Calculations on CF$_{3}$CHO on Ir(211) with detailed balance with unit sticking on rev-vdW-DF2 (remark: this method missed its lab check on binding energies) yield a log10(k$_{d}$/s⁻¹) for desorption at 200 °C of -1.5, a log10(k$_{d}$/s⁻¹) for desorption at 300 °C of 1.9 and a log10(k$_{d}$/s⁻¹) for desorption at 400 °C of 4.2.

Calculations on the 1,3-cyclohexadiene/W(110) adsorption system (chd: 1,3-cyclohexadiene) with detailed balance with unit sticking on rev-vdW-DF2 (remark: this method missed its lab check on binding energies) yield a log10(k$_{d}$/s⁻¹) for desorption at 200 °C of -11.1, a log10(k$_{d}$/s⁻¹) for desorption at 300 °C of -6.0 and a log10(k$_{d}$/s⁻¹) for desorption at 400 °C of -2.4.

With detailed balance with unit sticking on optB88-vdW//rev-vdW-DF2, we obtain for BF3 adsorbed on Ru(0001) (remark: the same calculation in rev-vdW-DF2 missed its lab check on binding energies) a log10(k$_{d}$/s⁻¹) for desorption at 200 °C of 12.1, a log10(k$_{d}$/s⁻¹) for desorption at 300 °C of 12.4 and a log10(k$_{d}$/s⁻¹) for desorption at 400 °C of 12.6.

Calculations on WOCl/t-WSi$_{2}$(112) (Si-terminated) with detailed balance with unit sticking on optB88-vdW//rev-vdW-DF2 (remark: the same calculation in rev-vdW-DF2 missed its lab check on binding energies) yield a log10(k$_{d}$/s⁻¹) for desorption at 200 °C of -44.0, a log10(k$_{d}$/s⁻¹) for desorption at 300 °C of -33.1 and a log10(k$_{d}$/s⁻¹) for desorption at 400 °C of -25.5.

With detailed balance with unit sticking on r²SCAN+rVV10//rev-vdW-DF2, we obtain for Rh(CH$_{2}$CHCH$_{2}$)(CO)$_{2}$/RhAl(110) with mixed Al/Rh termination (remark: the same calculation in rev-vdW-DF2 missed its lab check on binding energies) a log10(k$_{d}$/s⁻¹) for desorption at 200 °C of -16.1, a log10(k$_{d}$/s⁻¹) for desorption at 300 °C of -10.0 and a log10(k$_{d}$/s⁻¹) for desorption at 400 °C of -5.8.

Calculations on Al(CH$_{3}$)I$_{2}$ on Mo(111) with detailed balance with unit sticking on RPBE//rev-vdW-DF2 (remark: the same calculation in rev-vdW-DF2 missed its lab check on binding energies) yield a log10(k$_{d}$/s⁻¹) for desorption at 200 °C of -10.9, a log10(k$_{d}$/s⁻¹) for desorption at 300 °C of -5.8 and a log10(k$_{d}$/s⁻¹) for desorption at 400 °C of -2.3.

With detailed balance with unit sticking on r²SCAN+rVV10//rev-vdW-DF2, we obtain for the Al(CH$_{3}$CH(CH$_{2}$)CH$_{3}$)I2 adsorbate on a γ-TiAl(110) slab with a terminating Al layer (remark: the same calculation in rev-vdW-DF2 missed its lab check on binding energies; some starts fell apart, so it may be short-lived; the slab's lower magnetic state isn't used) a log10(k$_{d}$/s⁻¹) for desorption at 200 °C of -3.3, a log10(k$_{d}$/s⁻¹) for desorption at 300 °C of 0.4 and a log10(k$_{d}$/s⁻¹) for desorption at 400 °C of 3.0.

With detailed balance with unit sticking on RPBE//rev-vdW-DF2, we obtain for F_ad on Rh(211) (remark: the same calculation in rev-vdW-DF2 missed its lab check on binding energies) a log10(k$_{d}$/s⁻¹) for desorption at 200 °C of -26.1, a log10(k$_{d}$/s⁻¹) for desorption at 300 °C of -19.1 and a log10(k$_{d}$/s⁻¹) for desorption at 400 °C of -14.1.

With detailed balance with unit sticking on r²SCAN+rVV10//rev-vdW-DF2, we obtain for CH3CH2CH3 adsorbed on Si-terminated TiSi(210) (axes b < c < a) (remark: the same calculation in rev-vdW-DF2 missed its lab check on binding energies) a log10(k$_{d}$/s⁻¹) for desorption at 200 °C of 11.0, a log10(k$_{d}$/s⁻¹) for desorption at 300 °C of 11.7 and a log10(k$_{d}$/s⁻¹) for desorption at 400 °C of 12.2.

With detailed balance with unit sticking on rev-vdW-DF2, we obtain for NHNH adsorbed on Hf/N-terminated HfN(100) (remark: this method missed its lab check on binding energies; the program warned about an electronic state) a log10(k$_{d}$/s⁻¹) for desorption at 200 °C of -15.2, a log10(k$_{d}$/s⁻¹) for desorption at 300 °C of -9.6 and a log10(k$_{d}$/s⁻¹) for desorption at 400 °C of -5.8.

With detailed balance with unit sticking on optB88-vdW//rev-vdW-DF2, we obtain for the MoOCl$_{4}$ adsorbate on a Mo/Si-terminated (110) slab of tetragonal MoSi$_{2}$ (remark: the same calculation in rev-vdW-DF2 missed its lab check on binding energies) a log10(k$_{d}$/s⁻¹) for desorption at 200 °C of -34.0, a log10(k$_{d}$/s⁻¹) for desorption at 300 °C of -25.0 and a log10(k$_{d}$/s⁻¹) for desorption at 400 °C of -18.7.

Calculations on Ti(N(CH3)2)3Cp adsorbed on Si/Ti-terminated C54-TiSi2(131) (axes a < b < c) with detailed balance with unit sticking on optB88-vdW//rev-vdW-DF2 (remark: the same calculation in rev-vdW-DF2 missed its lab check on binding energies; some starts fell apart, so it may be short-lived) yield a log10(k$_{d}$/s⁻¹) for desorption at 200 °C of -2.5, a log10(k$_{d}$/s⁻¹) for desorption at 300 °C of 1.3 and a log10(k$_{d}$/s⁻¹) for desorption at 400 °C of 4.0.

Calculations on Al(CH$_{3}$CH(CH$_{2}$)CH$_{3}$)2Br on Al/Sc-terminated Al$_{3}$Sc(111) with detailed balance with unit sticking on r²SCAN+rVV10//rev-vdW-DF2 (remark: the same calculation in rev-vdW-DF2 missed its lab check on binding energies) yield a log10(k$_{d}$/s⁻¹) for desorption at 200 °C of -1.8, a log10(k$_{d}$/s⁻¹) for desorption at 300 °C of 1.8 and a log10(k$_{d}$/s⁻¹) for desorption at 400 °C of 4.3.

Calculations on Al(CH$_{3}$)$_{3}$ adspecies on the Al termination of RuAl(100) with detailed balance with unit sticking on rev-vdW-DF2 (remark: this method missed its lab check on binding energies) yield a log10(k$_{d}$/s⁻¹) for desorption at 200 °C of 3.7, a log10(k$_{d}$/s⁻¹) for desorption at 300 °C of 6.3 and a log10(k$_{d}$/s⁻¹) for desorption at 400 °C of 8.1.

Calculations on CH3CH(CH3)NCH2 adsorbed on Al/Ni-terminated NiAl(110) with detailed balance with unit sticking on r²SCAN+rVV10//rev-vdW-DF2 (remark: the same calculation in rev-vdW-DF2 missed its lab check on binding energies) yield a log10(k$_{d}$/s⁻¹) for desorption at 200 °C of 3.9, a log10(k$_{d}$/s⁻¹) for desorption at 300 °C of 6.4 and a log10(k$_{d}$/s⁻¹) for desorption at 400 °C of 8.1.

Calculations on SiI2 adsorbed on Si-terminated MnP-type RhSi(011) (axes b < a < c) with detailed balance with unit sticking on rev-vdW-DF2 (remark: this method missed its lab check on binding energies; some starts fell apart, so it may be short-lived) yield a log10(k$_{d}$/s⁻¹) for desorption at 200 °C of -14.3, a log10(k$_{d}$/s⁻¹) for desorption at 300 °C of -8.8 and a log10(k$_{d}$/s⁻¹) for desorption at 400 °C of -5.0.

With detailed balance with unit sticking on optB88-vdW//rev-vdW-DF2, we obtain for MoF$_{6}$ adspecies on the Si termination of Mo$_{5}$Si$_{3}$(110) (remark: the same calculation in rev-vdW-DF2 missed its lab check on binding energies) a log10(k$_{d}$/s⁻¹) for desorption at 200 °C of -2.7, a log10(k$_{d}$/s⁻¹) for desorption at 300 °C of 0.4 and a log10(k$_{d}$/s⁻¹) for desorption at 400 °C of 2.5.

With detailed balance with unit sticking on r²SCAN+rVV10//rev-vdW-DF2, we obtain for CH$_{3}$CH$_{2}$OH on Cu(111) (remark: the same calculation in rev-vdW-DF2 missed its lab check on binding energies) a log10(k$_{d}$/s⁻¹) for desorption at 200 °C of 9.4, a log10(k$_{d}$/s⁻¹) for desorption at 300 °C of 10.5 and a log10(k$_{d}$/s⁻¹) for desorption at 400 °C of 11.2.

With detailed balance with unit sticking on rev-vdW-DF2, we obtain for NO/CoSi(100) with mixed Co/Si termination (remark: this method missed its lab check on binding energies) a log10(k$_{d}$/s⁻¹) for desorption at 200 °C of -10.1, a log10(k$_{d}$/s⁻¹) for desorption at 300 °C of -5.6 and a log10(k$_{d}$/s⁻¹) for desorption at 400 °C of -2.5.

Calculations on the Al[N(CH$_{3}$)$_{2}$]2Cl adsorbate on the Al-terminated Al$_{3}$Ta(110) slab with detailed balance with unit sticking on optB88-vdW//rev-vdW-DF2 (remark: the same calculation in rev-vdW-DF2 missed its lab check on binding energies) yield a log10(k$_{d}$/s⁻¹) for desorption at 200 °C of -12.6, a log10(k$_{d}$/s⁻¹) for desorption at 300 °C of -6.9 and a log10(k$_{d}$/s⁻¹) for desorption at 400 °C of -3.0.

Calculations on BH$_{2}$N(C(CH$_{3}$)(NCH$_{3}$))(CH$_{3}$) adsorbed on the Co(0001) surface with detailed balance with unit sticking on rev-vdW-DF2 (remark: this method missed its lab check on binding energies) yield a log10(k$_{d}$/s⁻¹) for desorption at 200 °C of -5.2, a log10(k$_{d}$/s⁻¹) for desorption at 300 °C of -0.8 and a log10(k$_{d}$/s⁻¹) for desorption at 400 °C of 2.2.

Calculations on CH$_{3}$CH$_{2}$I on Ni(111) with detailed balance with unit sticking on r²SCAN+rVV10//rev-vdW-DF2 (remark: the same calculation in rev-vdW-DF2 missed its lab check on binding energies) yield a log10(k$_{d}$/s⁻¹) for desorption at 200 °C of 4.0, a log10(k$_{d}$/s⁻¹) for desorption at 300 °C of 6.1 and a log10(k$_{d}$/s⁻¹) for desorption at 400 °C of 7.5.

Calculations on SiH$_{4}$/NiSi(111) with mixed Ni/Si termination with detailed balance with unit sticking on r²SCAN+rVV10//rev-vdW-DF2 (remark: the same calculation in rev-vdW-DF2 missed its lab check on binding energies) yield a log10(k$_{d}$/s⁻¹) for desorption at 200 °C of 11.2, a log10(k$_{d}$/s⁻¹) for desorption at 300 °C of 11.5 and a log10(k$_{d}$/s⁻¹) for desorption at 400 °C of 11.7.